DFT (r2SCAN) run on Ru [Fm-3m], stretched along [111] with all other stress components relaxed to a constant 8 GPa hydrostatic pressure, stress and strain in excess of their hydrostatic values (remark: past the first instability in r2SCAN) finished: interatomic distance for the most elongated Ru–Ru neighbor pair under 20% tensile strain = 2.999 Å, interatomic distance for the most elongated Ru–Ru neighbor pair under 22.5% tensile strain = 3.044 Å, interatomic distance for the most elongated Ru–Ru neighbor pair under 25% tensile strain = 3.089 Å